Simulation summary

formula	space group	system	functional	remark	result
gas-phase DEA reaction SiHClBr + e⁻ → SiClBr⁻ + H	-	-	CCSD(T)//ωB97X-D3(BJ)	not checked against measurements	minimum energy thermochemically required for the reaction at 0 K 0.68 eV
an adlayer of vtms on Al-terminated θ-CuAl2(001)	-	1.46 nm² cell, vtms: vinyltrimethylsilane, SiC5H12	RPBE//rev-vdW-DF2	not checked against measurements	average adsorption energy per adsorbate at a coverage of 0.7 nm⁻² (negative if bound) -0.54 eV; average adsorption energy per adsorbate at a coverage of 1.4 nm⁻² (negative if bound) -0.47 eV; average adsorption energy per adsorbate at a coverage of 2.1 nm⁻² (negative if bound) -0.32 eV; average adsorption energy per adsorbate at a coverage of 2.7 nm⁻² (negative if bound) -0.22 eV
diamond cubic Si	#227	(As(Si) + Cᵢ) complex, total spin moment of 1 μB in the 0 charge state and 0 μB in the -1 charge state	DD-r²SCAN	it has rearranged away from the named sites; such values missed their lab check	photoluminescence linewidth at 0 K for recombination of a conduction-band electron with the defect in charge state 0 0.13 eV; emission FWHM at 0 K for hole capture in charge state -1 0.13 eV
gas-phase reaction SnCl3(OiPr) → SnHCl3 + Me2CO	-	-	CCSD(T)//PBE0-D3(BJ)	not checked against measurements	reaction enthalpy at 298 K 76.0 kJ/mol